Calculated properties

Formula & Case & Method & Remark & Lattice constant a [Å] & Lattice constant b [Å] & Lattice constant c [Å] & Volume per formula unit [Å³] \\
\hline
16-formula-unit anatase TiO$_{2}$ cell containing 1 Er_Ti and 1 F_O & lowest arrangement found, stress-free, space group Pmm2, the ideal anatase cell's axes a ≤ b & LDA & not checked against measurements & 3.747 & 3.765 & 9.669 & 34.11 \\